DFT results

When Zn<sub>3</sub>Mn<sub>5</sub>O<sub>8</sub> (space group P-4, no. 81) is calculated with r2SCAN+U, the maximum local magnetic moment is 4.02 μ_B, the net magnetization is 0.00 T and the energy gain of the FM state over the most stable alternative spin configuration is -118 meV per magnetic atom.
We ran DFT (r2SCAN) on NaBa<sub>3</sub>RuS<sub>6</sub> (space group R-3c, no. 167) and found that its maximum local magnetic moment is 1.74 μ_B, its net magnetization is 0.00 T and its energy gain of the FM state over the most stable alternative spin configuration is -22.1 meV per magnetic atom.